compound & system & method & remark & result \\
\hline
substitutionally doped TiO$_2$ (α-PbO$_2$ prototype, 8 formula units) with Zn occupying 1 of the Ti sites and F occupying 2 of the O sites & lowest arrangement found, stress-free & GGA-PBEsol & the same calculation in r2SCAN+rVV10 missed its lab check; these methods wrongly put other TiO2 phases below rutile; the α-PbO2-type cell's phonons weren't tested & total energy referenced to the rutile polymorph 8.1 meV per formula unit \\
freestanding HfO$_2$ membrane with (111) faces and 5 cation layers, derived from the centrosymmetric Pbcn polymorph & indexed on a 4.9 × 5.7 × 5.2 Å cell, with 2 × (O replaced by NH) on each face per 48 Å² cell & one-shot HSE06 on r2SCAN+rVV10 orbitals and geometries & not checked against measurements & energy of the uncleaved crystal above the bulk monoclinic phase (space group P21/c) 65.4 meV per cation \\